DFT results

formula; case; functional; remark; relaxation volume (charge -1, Fermi level at the valence band top) [Å³]; relaxation volume (charge -1, Fermi level at the conduction band bottom) [Å³]; slope of the formation energy with tensile biaxial strain in the (001) plane (charge -1, Fermi level at the valence band top) [meV/%]; slope of the formation energy with tensile strain under uniaxial stress along [100] (charge -1, Fermi level at the valence band top, minimum over orientations) [meV/%]; slope of the formation energy with tensile strain under uniaxial stress along [100] (charge -1, Fermi level at the valence band top, maximum over orientations) [meV/%]
hexagonal gallium nitride; magnesium–manganese defect pair (Mg(Ga)–Mn(Ga)), lowest formation energy configuration for each q; DFT-HSE06; not checked against measurements; 4.4; -1.7; -112; -53; -30